First-principles data

MnS [Cmc2₁], neutral Va_S defect, supercell size: 32 atoms by DFT-PBE => theoretical maximum gap around the Fermi energy 1.097 eV, theoretical electronic gap between occupied and empty levels 1.097 eV
HfSSe, two-dimensional crystal by hybrid DFT (HSE06) => theoretical maximum gap around the Fermi energy 1.404 eV, theoretical electronic gap between occupied and empty levels 1.404 eV